Simulation summary

Pd(111) with 3.8 Br/nm² on the terrace, etch step *PdBr + *Br → PdBr2(g) (the Pd is an adatom, and takes Br from the terrace), 1.05 nm² cell
functional: RPBE//r2SCAN+rVV10
remark: not checked against measurements; its electronic state is in doubt; the open-shell product is less sure; the saddle may be that of another motion
overall energy barrier, desorption included (largest energy rise from any state to any later state): 1.98 eV